First-principles data

At the Tersoff (force field) level, SiGe (P-6m2) (-1% biaxial strain in the (10-10) plane) shows an energy relative to the unstrained cell of 2.526 meV/atom and a mean in-plane stress, positive in tension of -1.927 GPa.
At the MACE-MPA-0 (machine-learned potential) level, PbGe2Se3 (P-3m1) (-0.8% biaxial strain in the (0001) plane) shows an energy relative to the unstrained cell of 0.643 meV/atom and a mean in-plane stress, positive in tension of -0.516 GPa.
At the PET-OMAD-S (machine-learned potential) level, rhombohedral In2Sc3N5 (R-3m) (under biaxial strain of +2.4% in the (0001) plane, other dimensions fixed) shows an energy relative to the unstrained cell of 18.87 meV/atom and a mean in-plane stress, positive in tension of 10.26 GPa.
At the non-SCC DFTB (tight binding) level, diamond (carbon) (under biaxial strain of +1.5% in the (111) plane, other dimensions fixed) shows an energy relative to the unstrained cell of 10.42 meV/atom and a mean in-plane stress, positive in tension of 18.81 GPa.
At the MACE-MPA-0 (machine-learned potential) level, Li2NbBiO6 (R3) (+2.4% biaxial strain in the (0001) plane) shows an energy relative to the unstrained cell of 6.779 meV/atom and a mean in-plane stress, positive in tension of 3.481 GPa.
According to EAM (force field), tetragonal Ni3Pd3PtFe (P-4m2) (shear strain of +2.25% between the [001] and [100] directions) has an energy relative to the unstrained cell of 1.624 meV/atom and a shear stress of 1.780 GPa.
According to MACE-MPA-0 (machine-learned potential), trigonal Zn5CdS5Se (P3m1) ((11-20) biaxial strain, ε = +1%) has an energy relative to the unstrained cell of 1.534 meV/atom and a mean in-plane stress, positive in tension of 1.127 GPa.
According to PET-OMat-S (machine-learned potential), Li2SrGa2 (I4/mmm) (+3% biaxial strain in the (001) plane, other dimensions held) has an energy relative to the unstrained cell of 8.095 meV/atom and a mean in-plane stress, positive in tension of 1.785 GPa.
At the MACE-MPA-0+D3(BJ) (machine-learned potential) level, hexagonal GeSiC2 (P-6m2) ((0001) biaxial strain, ε = +1.5%) shows an energy relative to the unstrained cell of 10.27 meV/atom and a mean in-plane stress, positive in tension of 6.813 GPa.
At the rev-vdW-DF2 level, RuO4 (C2/c) (-1.5% biaxial strain in the (100) plane) shows an energy relative to the unstrained cell of 1.090 meV/atom and a mean in-plane stress, positive in tension of -0.435 GPa.
At the SevenNet-0+D3(BJ) (machine-learned potential) level, Ga3AlAs4 (P3m1) (+3.6% uniaxial strain along [0001], other dimensions held) shows an energy relative to the unstrained cell of 10.99 meV/atom and a uniaxial stress, positive in tension of 4.197 GPa.
At the PET-OMAD-S (machine-learned potential) level, a freestanding sheet of gallium monosulfide (GaS) (uniaxial strain of +1.5% in the sheet plane, transverse to the shortest primitive vector) shows an energy relative to the unstrained cell of 1.560 meV/atom and a uniaxial stress, positive in tension of 1.160 N/m.
According to PET-OMat-S (machine-learned potential), corundum-type Ti2O3 (R-3c) (+2% biaxial strain in the (0001) plane) has an energy relative to the unstrained cell of 6.151 meV/atom and a mean in-plane stress, positive in tension of 4.565 GPa.
According to PET-OMAD-S (machine-learned potential), NiAs-type molybdenum mononitride (under biaxial strain of +2% in the (0001) plane, other dimensions fixed) has an energy relative to the unstrained cell of 17.37 meV/atom and a mean in-plane stress, positive in tension of 13.70 GPa.
At the GGA-PBE level, ZrO2 (P42/nmc) (+3% biaxial strain in the (001) plane, other dimensions held) shows an energy relative to the unstrained cell of 32.31 meV/atom and a mean in-plane stress, positive in tension of 14.50 GPa.
According to non-SCC DFTB (tight binding), alpha-quartz silicon(IV) oxide (under uniaxial strain of +2.25% in the [0001] direction, other dimensions fixed) has an energy relative to the unstrained cell of 1.311 meV/atom and a uniaxial stress, positive in tension of 1.515 GPa.
At the GFN1-xTB (tight binding) level, B3 aluminum monophosphide (under biaxial strain of +3% in the (111) plane, other dimensions fixed) shows an energy relative to the unstrained cell of 18.32 meV/atom and a mean in-plane stress, positive in tension of 4.335 GPa.
At the GGA-PBE level, PtNi3AuZn3 (P-4m2) (+0.8% biaxial strain in the (100) plane) shows an energy relative to the unstrained cell of 0.784 meV/atom and a mean in-plane stress, positive in tension of 1.181 GPa.
At the MACE-MPA-0 (machine-learned potential) level, Li2SbOF5 (P31) (-0.8% biaxial strain in the (0001) plane) shows an energy relative to the unstrained cell of 0.390 meV/atom and a mean in-plane stress, positive in tension of -0.678 GPa.
At the PET-MAD-S 1.6 (machine-learned potential) level, orthorhombic cobalt monoboride (CoB) (Pnma) ((001) biaxial strain, ε = -1.6%) shows an energy relative to the unstrained cell of 6.157 meV/atom and a mean in-plane stress, positive in tension of -8.284 GPa.
According to GGA-PBE, TaWC2 (P4/mmm) (+2.4% biaxial strain in the (001) plane, other dimensions held) (remark: doubtful) has an energy relative to the unstrained cell of 32.05 meV/atom.
According to GGA-PBE, SnPbSi2Ge4 (I-4) (+2% biaxial strain in the (001) plane) has an energy relative to the unstrained cell of 5.866 meV/atom and a mean in-plane stress, positive in tension of 1.811 GPa.
At the MACE-MPA-0 (machine-learned potential) level, ScIn3O6 (R3) (-1% uniaxial strain along [0001]) shows an energy relative to the unstrained cell of 0.638 meV/atom and a uniaxial stress, positive in tension of -1.577 GPa.
At the PET-MAD-S 1.6 (machine-learned potential) level, orthorhombic Zn3CdS2Te2 (Cmm2) ((010) biaxial strain, ε = +2%) shows an energy relative to the unstrained cell of 6.317 meV/atom and a mean in-plane stress, positive in tension of 1.956 GPa.